{"formula": "Sr9Sn3O2", "sg": "P-3m1", "xc": "MACE-MPA-0 (machine-learned potential)", "E_f [eV per atom]": -1.21}
{"formula": "Cd5Se2Te3", "sg": "Imm2", "case": "(100) surface, 9.0 Å film", "xc": "HISS", "CBM depth below vacuum [eV]": 3.76}
{"formula": "TaW3B4 (tantalum tungsten boride)", "sg": "Cm, #8", "xc": "MACE-MPA-0 (machine-learned potential)", "speed of sound (shear waves, polycrystal) [km s⁻¹]": 3.598, "Debye temperature from elastic wave velocities [K]": 541.6}
{"formula": "BaMnAs2O8", "sg": "C2/m, #12", "case": "(100) facet, 4.0 Å slab", "xc": "PBEsol", "remark": "not the ground state", "magnetization M [Bohr magnetons per atom]": 0.08}